First-principles data

DFT-r2SCAN gives Cu3Au-type Mn3Sb a shear modulus of 43 GPa and a Young's modulus of 107 GPa.

DFT-r2SCAN gives AlTi3C4 (Pm-3m) a shear modulus of 155 GPa and a Young's modulus of 385 GPa.

DFT-r2SCAN predicts that RhOs3 (P-6m2) has a shear modulus of 216 GPa and a Young's modulus of 545 GPa.

DFT-r2SCAN gives Bi3PaBa2 (C2/m) a shear modulus of 20 GPa and a Young's modulus of 52 GPa.